* Os2Si3 (space group Pbcn), +3% biaxial strain in the (001) plane: DFT-r2SCAN (remark: doubtful) hole eff. mass (directional harmonic avg.) 0.697 m₀